bare Rh(111), surface Rh atom (bonded to 9 Rh, and to N of the adsorbate; 0.2 Å above the adsorbate-free surface's top heavy atom) beside intact adsorbed SiMe3(NMe2), coverage 1.01 per nm²
functional: r2SCAN ΔSCF on r2SCAN+rVV10 geometries
remark: its lab check passed, but had no case like this
core-level Rh 3d5/2 binding energy (from the Fermi level, calibrated to one measured line): 307.03 eV
core-level Rh 3d5/2 binding-energy shift (relative to the substrate's own line): -0.19 eV
initial-state part of the Rh 3d5/2 shift (relative to the substrate's own line): -0.32 eV
final-state (screening) part of the Rh 3d5/2 shift (relative to the substrate's own line): 0.13 eV